At the r2SCAN-L level, a neutral W vacancy in K3WS4 (space group I-43m) (32-atom cell) (remark: doubtful: the average over energy may be far from the value at the Fermi level itself, and can even change the other way) shows a density of states within about 0.4 eV of the Fermi energy of 0.448 states/eV per atom. At the BEEF-vdW level, Bi substituting for Cu in delafossite ScCuO2 (space group R-3m) (1 in 7) shows a M<sub>tot</sub> per cell of 2 μ_B. At the DFT-HSE06 level, manganese incorporated on the aluminum sublattice (MnAl) in NiAs-type AlP (1 in 18) shows a density of states within about 0.4 eV of the Fermi energy of 0.124 states/eV per atom, a spin polarisation of the electronic states near the Fermi level of 47.23 %, a M<sub>tot</sub> per cell of 3.596 μ_B and a largest on-site spin moment of 3.943 μ_B. At the HSE03 level, a sheet of Zr3TaSe8 shows a density of states within about 0.4 eV of the Fermi energy of 0.259 states/eV per atom.